First-principles data

- Ir(111)-(2×2) with 0.25 ML of O in fcc sites, surface Ir atom (bonded to O and 9 Ir, and to O of the adsorbate; 1.2 Å below the adsorbate-free surface's top heavy atom; one of 4 alike) beside reacted O3 (split into O2 (on Ir) and O (on Ir)), at a coverage of 0.98/nm²: r2SCAN on r2SCAN+rVV10 geometries (remark: other products may be lower) Bader charge of Ir (ground state) 0.46 e, Bader charge of Ir (with the core hole, counting its charge) 0.28 e, range of the initial-state Ir 4f7/2 shifts over the like atoms (highest less lowest) 0.05 eV